ε1-tricopper germanide (Pmmn), +3% biaxial strain in the (010) plane, other dimensions held by PET-OMAD-S (machine-learned potential) -> energy relative to the unstrained structure 17.13 meV per atom, mean biaxial stress (tension positive) 7.001 GPa
VRh (Cmmm), +1.5% biaxial strain in the (100) plane by SevenNet-0 (machine-learned potential) -> energy relative to the unstrained structure 3.423 meV per atom, mean biaxial stress (tension positive) 2.685 GPa
ordered Ga$_{0.5}$Al$_{0.5}$As (P3m1), +1.5% biaxial strain in the (0001) plane by r2SCAN -> energy relative to the unstrained structure 5.326 meV per atom, mean biaxial stress (tension positive) 2.486 GPa
CaZrIr2 (P4/mmm), -4.5% biaxial strain in the (001) plane by r2SCAN+SOC -> energy relative to the unstrained structure 59.43 meV per atom, mean biaxial stress (tension positive) -10.97 GPa
calcium titanate-type magnesium aluminium oxide, +0.5% uniaxial strain along [001] by TM -> energy relative to the unstrained structure 0.210 meV per atom, σ (uniaxial, tension positive) 1.829 GPa
Ba2LaTaO6 (R-3), -1.2% biaxial strain in the (10-10) plane by MACE-MPA-0 (machine-learned potential) -> energy relative to the unstrained structure 1.990 meV per atom, mean biaxial stress (tension positive) -1.948 GPa
2H-YCuO$_{2}$ (P6$_{3}$/mmc), +2.4% shear strain between [11-20] and [1-100] by AM05 -> energy relative to the unstrained structure 1.627 meV per atom, shear stress component 1.413 GPa
RuGa$_{2}$ (Fddd), -2% biaxial strain in the (100) plane by PET-OMAD-S (machine-learned potential) -> energy relative to the unstrained structure 12.91 meV per atom, mean biaxial stress (tension positive) -7.733 GPa
ordered Ge$_{0.25}$Sn$_{0.625}$Si$_{0.125}$ (Cmm2), -3% biaxial strain in the (001) plane by SevenNet-0 (machine-learned potential) -> energy relative to the unstrained structure 12.80 meV per atom, mean biaxial stress (tension positive) -2.111 GPa
cubic dimagnesium silicide, -3.6% uniaxial strain along [001] by PBEsol+D3(BJ) -> energy relative to the unstrained structure 9.906 meV per atom, σ (uniaxial, tension positive) -4.344 GPa
CsTlO$_{2}$ (R-3m), -1.5% biaxial strain in the (0001) plane by LDA -> energy relative to the unstrained structure 4.791 meV per atom, mean biaxial stress (tension positive) -3.033 GPa
HgMg3Se3Te (P3m1), +2.4% biaxial strain in the (11-20) plane, other dimensions held by PET-OMat-S+D3(BJ) (machine-learned potential) -> energy relative to the unstrained structure 9.437 meV per atom, mean biaxial stress (tension positive) 2.139 GPa